First-principles data

Cs2CaCd2S4 (C2/m) was studied in GGA-PBEsol, where its enthalpy of formation equals -1.2 eV/atom.
Within GAM, AlGaTeS (P3m1) (remark: doubtful: it includes the strain energy of another functional's geometry) is found to have an enthalpy of formation of -0.2 eV/atom.
Within MS2, Ga3Cu2Y (P6/mmm) (remark: doubtful: it includes the strain energy of another functional's geometry) is found to have an enthalpy of formation of -0.5 eV/atom.
Within DFT-LDA, Bi2SrBaO2S3 (Cm) is found to have an enthalpy of formation of -1.8 eV/atom.